Computed values

r²SCAN + Landauer transport gives S-decorated Σ3 (112)[1-10] coherent twin boundary of bcc W (substituting for W, 1.36 solute atoms per nm²) (remark: this method missed its lab check on pure metals' clean boundaries; the functionals differ widely on the added resistance; may not be converged) a solute contribution to the specific grain boundary resistance of 0.176 fΩ m², a specific resistance of 1.17 fΩ m², an electron reflection coefficient R (mean) of 49.5 % and a ballistic Landauer conductance per unit area of 0.4230 ×10¹⁵ S/m².